Simulation summary

When the (001) surface of Hf2ZrAl intermetallic (P4/mmm, tetragonal) (terminated by ZrAl over 2 Hf) is calculated with r²SCAN, the vacuum work function is 3.42 eV.
We ran r²SCAN on the (010) surface of Sc4S3 (scandium sulfide) (Cmmm, orthorhombic) (terminated by Sc2S2 over Sc2S) and found that its vacuum work function is 3.10 eV.